DFT results

Formula; Method; Result
F-43m AlP (110)/C2/m Al2O3 (100) heterojunction; r2SCAN+rVV10 with HSE06 band edges; "band offset VBM(AlP) − VBM(Al2O3) 2.60 eV; band offset CBM(AlP) − CBM(Al2O3) -1.77 eV"
In0.3125Ga0.6875As0.1875P0.8125/GaAs on GaAs(001); HSE06 + spin-orbit coupling; "band offset CBM(GaAs) − CBM(In0.3125Ga0.6875As0.1875P0.8125) -0.172 eV; band offset VBM(In0.3125Ga0.6875As0.1875P0.8125) − VBM(GaAs) -0.314 eV; calculated band gap Eg of In0.3125Ga0.6875As0.1875P0.8125 1.79 eV; calculated band gap Eg of GaAs 1.30 eV"
P6_3/mmc Zr3Al3C5 (0001) grown on Pm-3n V3Si (111); r2SCAN+rVV10; "W_sep 3.83 J m⁻²; shortest distance across the interface 2.29 Å; work function difference (Zr3Al3C5 minus V3Si) -0.936 eV"
P6_3/mmc Zr2N2S (0001) grown on Pnma MoO3 (100); r2SCAN+rVV10; "W_sep 0.473 J m⁻²; shortest distance across the interface 2.21 Å; dipole potential step across the interface -1.03 eV"